Calculated properties

With PET-MAD-S 1.6 (machine-learned potential), we obtain for Hg5MgSe4Te2 [P3m1] (biaxially strained by +2% in the (0001) plane) a strain energy of 5.560 meV per atom and an average in-plane normal stress (+ tensile, − compressive) of 1.425 GPa.